| Compound | Space group | Case | Method | Remark | Total magnetic moment per atom [μB per atom] |
|---|---|---|---|---|---|
| MnFe₂SiGe | Pm | - | HSEsol | - | 1.7 |
| ScMnGa | P4/nmm | - | r2SCAN | - | 1.1 |
| CaScMn₂Ge₂ | P3̄m1 | spins up-up-down | r2SCAN | - | 0.4 |
| Pu₂Rh₂In | P4/mbm | +4.5% shear strain between [110] and [001] | PBEsol | - | 2.0 |
| FeAl | Pm3̄m | +1% uniaxial strain along [110] | HISS | doubtful: the cells may be in different spin or electronic states, so their differences needn't come from the stated change | 1.0 |
| Ta₂W₆NbCo | Amm2 | - | PBEsol | - | 0.2 |
| Fe₂CoPdNi₄ | P4/mmm | - | PBEsol | - | 1.3 |
| ZrV2O6 | Cm | spins parallel | AM05 | - | 0.2 |